Calculated properties

Li3Ru17 (P-6m2) / r2SCAN / magnetization M: 0.00 Bohr magnetons per atom
CsRu2As2 (I4/mmm) / r2SCAN / magnetization M: 0.00 Bohr magnetons per atom
KLaO(CO3) (P-6m2) / PBEsol / magnetization M: 0.00 Bohr magnetons per atom
La3Pd4Sb4 (Immm) / r2SCAN / magnetization M: 0.00 Bohr magnetons per atom